{"compound": "monoclinic zirconia", "space_group": "P21/c", "system": "calcium–vacancy complex (Ca_Zr–Vac_O), charge -2, on the O site with 3 Zr at 2.05 to 2.16 Å, atom: Zr with 6 O at 2.05 to 2.33 Å, 2.0 Å from the defect", "method": "r2SCAN ΔSCF", "remark": "such values missed their lab check, which had only other elements", "ΔEB(Zr 3d) relative to the perfect crystal [eV]": -1.62, "initial-state Zr 3d binding-energy shift with respect to the pristine crystal [eV]": -0.82, "final-state contribution to the Zr 3d core-level shift relative to the perfect crystal [eV]": -0.80}
{"compound": "non-crystalline In–Ga–Zn oxide with [In]:[Ga]:[Zn] = 10:1:1", "system": "In atom (with a share of the trapped electrons; neighbours O at 2.09, 2.16, 2.33 and 2.50 Å; nearest metal In at 2.88 Å; 5.89 Å from the defect) at interstitial H (charge -1; as a hydroxyl; nearest metals In at 2.4 Å, In at 2.7 Å, In at 2.8 Å, Ga at 2.9 Å and In at 3.4 Å)", "method": "r2SCAN meta-GGA", "remark": "not checked against measurements; a learned potential made the glass; the structure isn't a minimum in HSE06; it may ionize in a larger cell; metals trap two of the electrons, and in HSE06 such forms are almost never as stable as charge +1; includes a lasting rearrangement of the glass; without the cell's charged background, about 0.2 eV higher per unit of positive charge; with the core hole its sign may differ", "ΔEB(In 1s, initial state) with respect to the pristine-film In average [eV]": 0.10, "initial-state contribution to the In 1s binding energy shift, referenced to the same atom with no defect present [eV]": 0.10}
{"compound": "4H-silicon carbide", "space_group": "P63mc", "system": "boron incorporated on the carbon sublattice (B_C), 4H, Q = 0, close to C_3v symmetry", "method": "RPBE at r2SCAN's lattice", "mean B–Si distance over 4 neighbors of the defect B atom in a 96-site cell with one k-point [Å]": 1.934}
{"compound": "Ti substituting for Sc at the Σ3 (112)[1-10] symmetric tilt grain boundary in L12 Al3Sc", "system": "1.22 solute atoms per nm²", "method": "r2SCAN + Landauer transport", "remark": "this method missed its lab check on pure metals' clean boundaries; may not be converged", "change in specific resistance relative to the clean grain boundary [fΩ m²]": 0.040, "areal resistance [fΩ m²]": 1.81, "R̄ [%]": 50.5, "areal Landauer conductance [×10¹⁵ S/m²]": 0.2784}